DFT results

When HfCl4 adsorbed on a full inhibitor layer of ethanol (bound by EtOH + OH* → C2H5O* + H2O; 4.5 per nm²) on hydroxylated m-ZrO$_{2}$(-111) slab carrying 4.5 bridging OH per nm² (simulation cell cross-section 1.33 nm²) is calculated with r2SCAN+rVV10, the nearest-neighbor distance from the molecule's Cl to surface Zr is 3.81 Å, the h(Hf) of the precursor above the uppermost heavy atom of the unperturbed layer is 1.8 Å and the net QTAIM (Bader) charge of the adsorbed species is 0.00 e.